Calculated properties

| Crystal | Symmetry | Case | Theory | Remark | Bulk elastic modulus [GPa] | lab value |
|---|---|---|---|---|---|---|
| Hf2SrPbO6 | Fm-3m | - | SevenNet-l3i5+D3(BJ) (machine-learned potential) | - | 170 | - |
| GaScAu2O4 | P-3m1 | - | r2SCAN+D3(BJ) | - | 165 | - |
| rutile HfO2 | P42/mnm | - | PET-OMat-S (machine-learned potential) | - | 211 | HfO2 (PbCl2 type, Pnma): bulk modulus = 340 GPa |
| GaIn2K | F-43m | - | GGA-PBEsol | - | 31 | - |
| SnNiTi2 | Ama2 | - | PET-OMat-S (machine-learned potential) | - | 115 | - |
| Pb3SnSe4 | Cmmm | - | r²SCAN | - | 52 | - |
| La3InC | Pm-3m | - | GGA-PBEsol | - | 63 | - |
| LiScN2F2 | P21/c | - | PET-MAD-S 1.6 (machine-learned potential) | - | 57 | - |
| Zn2CuMg3O6 | Cm | - | MACE-MPA-0 (machine-learned potential) | - | 121 | - |
| Al5P3N2 | R3m | - | PET-MAD-S 1.6 (machine-learned potential) | - | 105 | - |
| MgMn2F6 | P-3m1 | - | SevenNet-0 (machine-learned potential) | not the ground state | 96 | - |
| ordered Sn0.25Si0.75 | Cmcm | - | GFN1-xTB (tight binding) | - | 80 | - |
| TiSi | Cmmm | - | GGA-PBEsol | - | 144 | - |
| ordered Mg0.75Cd0.25O | P2/m | on the lattice of Mg3ZnO4 | SevenNet-0 (machine-learned potential) | - | 201 | - |
| GaRu2EuAs | I4mm | - | MACE-MPA-0 (machine-learned potential) | - | 94 | - |
| Cu7Mo3Ti3 | R3m | - | EAM (force field) | - | 141 | - |
| GaIn2PAs2 | P3m1 | - | r²SCAN | - | 64 | - |
| AgI | Fm-3m | - | PBE+D3 | - | 39 | bulk modulus = 26 GPa (B1, 298 K, high-pressure phase, extrapolated to zero pressure, Birch-Murnaghan fit with K0' assumed 5.4, high-pressure X-ray diffraction) |
| Mg4GeSiO8 | P3m1 | - | SevenNet-0 (machine-learned potential) | - | 106 | - |
| Hf2SnSiO8 | Cmm2 | - | SevenNet-0+D3(BJ) (machine-learned potential) | - | 224 | - |
| cuprite Cu2O | - | - | revPBE | doubtful | 74 | bulk modulus = 105 GPa |
| PdYGe | F-43m | - | r²SCAN | - | 96 | - |
| ScAlGa2O6 | R3 | - | MACE-MPA-0 (machine-learned potential) | - | 191 | - |
| GeZrO4 | R-3m | - | MACE-MPA-0+D3(BJ) (machine-learned potential) | doubtful: it relaxed to a cell whose proportions differ from the given one's by over 8% | 221 | GeZrO4 (I41/a): bulk modulus = 238 GPa |
| YAgTi2O6 | Pmn21 | - | SevenNet-0 (machine-learned potential) | - | 140 | - |
| TiZrCa2O6 | P4/mmm | - | GGA-PBE | - | 164 | - |
| bcc Ba | - | - | GGA-PBE | - | 9 | bulk modulus = 9.76 GPa (bcc, 293 K) |
| Mo2NbZrN4 | P2/m | - | GGA-PBEsol | - | 329 | - |
| NbAlBa2O6 | P4/mmm | - | MACE-MPA-0 (machine-learned potential) | - | 144 | - |
| ordered Mg0.5Zn0.5Se | P4/mmm | - | GGA-PBE | - | 65 | - |
| FeAuTe2 | Cm | - | SevenNet-0 (machine-learned potential) | doubtful | 42 | - |
| Ga3Y | Pm-3m | - | LDA | - | 81 | - |